Computed values

Compound & Space group & Case & Method & Remark & Theoretical largest eigenvalue gap in the neighborhood of the Fermi level [eV] & Theoretical energy separation between the highest filled and lowest empty states [eV] \\
\hline
orthorhombic In2Al2P3As & Cmm2 & - & HSE06 & - & 1.940 & 1.940 \\
monoclinic PbTiO3 (PTO) & P21/m & Sb at the Pb position (Sb_Pb), 1 in 6 & r²SCAN & - & 2.998 & 0.126 \\
Sr4SSe3 & P2/c & Sb substituting for Se (site 3 of 3), 1 in 12 & r²SCAN & - & 1.356 & 0.237 \\
Mg2Mo3O8 & P63mc & Cu substituting for Mg (6-fold site), 1 in 4 & HSE06 & doubtful: a label or description may not fit the structure that was computed & 1.313 & 0.000 \\